DFT results

* FeAsP (space group P21/c), at 600 K: r²SCAN median heat-carrier MFP 38 nm, median vg of heat-carrying phonons 3.9 km s⁻¹, median phonon scattering time for heat-carrying modes 9.0 ps
* K2PtBr4 (space group P4/mmm), electrons: HSE06 + spin-orbit coupling Seebeck coefficient (1e+18 cm⁻³ doping, 600 K) -594 μV/K, Seebeck coefficient (1e+19 cm⁻³ doping, 600 K) -396 μV/K, Seebeck coefficient (1e+20 cm⁻³ doping, 600 K) -208 μV/K, Seebeck coefficient (1e+21 cm⁻³ doping, 600 K) -64 μV/K